* cyclo[C(CH2CH3)CH2CH2CHCH] adsorbed on Al-terminated Ni2Al3(10-11): r²SCAN+rVV10//rev-vdW-DF2 (remark: the same calculation in rev-vdW-DF2 missed its lab check) formation energy (against CH4(g) and H2(g)) 5.47 eV
* interstitial O in amorphous In-Ga-Zn oxide (In:Ga:Zn = 3:1:2), mean over sites: HISS (remark: a learned potential made the glass; not checked against measurements; it may sooner change its charge at most sites; a lower hop is often missed) lowest single-hop barrier (charge 0, the O-O bond passes to another pair of O) 1.72 eV
* surface decomposition of AlClF* to AlCl* + F* on the Al termination of NiAl(100): r²SCAN+rVV10//rev-vdW-DF2 (remark: the same calculation in rev-vdW-DF2 missed its lab check) activation barrier from the adsorbed reactant 0.52 eV
* amorphous Ga-Zn-O with Ga:Zn = 1:2, Zn atom (bonded to 4 O; 3.48 Å from the defect) at an O vacancy with one H 2.6 Å away (charge -1; as H on metal; the missing O was bonded to 4 Zn; the metals nearest to the vacant site are Zn at 1.5 Å, Zn at 1.6 Å, Zn at 1.8 Å, Zn at 2.1 Å and Zn at 3.5 Å): HSE06 on r²SCAN geometries (remark: such values missed their lab check; a learned potential made the glass; metals trap two of the electrons, and in HSE06 such forms are almost never as stable as charge +1) quadrupole coupling C_Q of ⁶⁷Zn 28.4 MHz
* HfO2 [Pca21, No. 29], Al–H complex (Al_Hf–H_i), charge +1, spin 1/2, about C1 symmetry, nucleus: Hf with 7 O at 2.04 to 2.23 Å, 2.04 Å from the atom with the most spin: DD-PBE0 on HSE06 geometries (remark: a lower, rearranged state exists; the electron may be partly the host's own) net spin on the atom (in its Voronoi cell) -0.017 electrons
* SiO2 on polar 4H-SiC surfaces, Si atom (bonded to 3 O at 1.64 to 1.67 Å and 1 Si at 2.63 Å; 1.3 Å from the defect's centre; 3.6 Å into the amorphous SiO2 from the interface at the C face (000-1) of 4H-SiC) at an O vacancy (charge 0; 2.5 Å into the amorphous SiO2 from the interface at the C face (000-1) of 4H-SiC) in a stack: r²SCAN ΔSCF on HSE06 geometries (remark: atoms' shifts narrowly missed their lab check; one small model of the interface; the frozen core made Si's shifts 12% too large in test molecules; includes this model's interface dipole) core-level Si 2p binding-energy shift (relative to the mean line inside the 4H-SiC without the defect) 1.71 eV
* B diffusion along the coincidence interface of Rh(111) with bcc Ta(110), 6:5 lattice match, 19.5° rotation, strains of -0.4% and -2.4% in Ta: r2SCAN (remark: this method missed its lab check; an idealized interface) energy of the substitutional B above the most stable state of B there 0.87 eV, energy of the interstitial B above the most stable state of B there 0.00 eV
* zinc-blende GaAs, As–H complex (As_Ga–H_i), charge 0, spin 1/2, about C3v symmetry, nucleus: Ga with 4 As at 2.44 to 2.46 Å and 1 H at 2.62 Å, 2.46 Å from the atom with the most spin, mean of 3 alike: r²SCAN on HSE06 geometries (remark: this charge is never the stable one) net spin on the atom (in its Voronoi cell) 0.002 electrons